First-principles data

When geikielite (MgTiO3) is calculated with DD-r2SCANH, the computed E_gap is 6.18 eV. In experiments on it, the band gap is 3.7 eV (298 K).
When Ca2Pt3Si (R-3m) is calculated with r²SCAN, the ΔHf is -1.06 eV atom⁻¹.
When Zr3Ti2Si3B (#193) is calculated with r²SCAN, the average volume per atom is 16.1 Å3/atom.
We ran r²SCAN on NiH (#194) and found that its magnetic moment is 0.00 Bohr magnetons per atom.
We ran r2SCAN, from the Fermi surface on ScIrAl5 (P4/mmm) and found that its mean plasma energy ħω_p is 4.74 eV.
We ran r²SCAN on Nd2Ti3O9 (P-3c1) and found that its average volume per atom is 12.2 Å3/atom.
We ran r²SCAN on Lu2InGa3O9 (#185) and found that its density is 7.73 g cm⁻³, its formation energy with respect to competing phases is 39 meV atom⁻¹ and its cohesive energy per atom is 5.64 eV atom⁻¹.
We ran r²SCAN on Cs2LiTlF6 (#225) (remark: without LO-TO splitting) and found that its highest Γ-point phonon frequency is 431 cm⁻¹.
We ran r²SCAN on LaIrAs (#109) and found that its electron-phonon resistivity at 300 K is 113.3 micro-ohm cm.
When Na3TmHg2Pb2 (#224) is calculated with r²SCAN, the density is 8.72 g cm⁻³, the formation energy with respect to competing phases is 7 meV atom⁻¹ and the total density of states (TDOS) at EF is 0.36 per eV per atom.
When Hf6OsSb2 (P-62m) is calculated with r²SCAN, the ΔHf is -0.54 eV atom⁻¹.
We ran r2SCAN+D4 on CuHgSBr (#51) and found that its minimum splitting between the top two valence bands near the VBM is 0.00 eV, its hole effective mass in the lightest direction is 0.42 m0, its hole effective mass in the heaviest direction is 12.8 m0, its separation ΔE between the top valence band and the next lower band at the hole band edge is 0.10 eV and its limited conduction-band density-of-states mass is 0.32 m0.